Calculated properties

Calculations on the dissociation of adsorbed TiF2 into adsorbed TiF and F on Si/Ti-terminated C54 TiSi2(131) (a < b < c setting) with rev-vdW-DF2 (remark: the saddle has no imaginary mode on a rigid slab; the surface itself rearranges) yield a Ti-F distance in the transition state (breaking bond) of 3.19 Å, a net Bader charge on the adsorbate in the transition state of -0.15 e and a zero-point correction to the forward barrier of -0.01 eV. With rev-vdW-DF2, we obtain for scission of surface-bound Ti(NH2)(HF)F3 into surface-bound Ti(NH2)F3 and HF on the N/Ti termination of TiN(100) (remark: freeing the products takes more than this barrier; a reactant or product has no intact minimum) a Ti-F distance in the transition state (breaking bond) of 3.31 Å, a magnitude of the transition state's imaginary frequency (rigid slab) of 33 cm-1, a net Bader charge on the adsorbate in the transition state of -0.81 e and a zero-point correction to the forward barrier of 0.00 eV. With rev-vdW-DF2, we obtain for TiF2* + H* → TiF* + HF* on Al-terminated Al3Ti(110) (remark: the saddle is only one stage's, and another may be higher; DFT didn't follow the whole path) a Ti-F distance in the transition state (breaking bond) of 2.10 Å, a F-H distance in the transition state (forming bond) of 1.11 Å, a magnitude of the transition state's imaginary frequency (rigid slab) of 586 cm-1, a net Bader charge on the adsorbate in the transition state of 0.19 e and a zero-point correction to the forward barrier of -0.06 eV.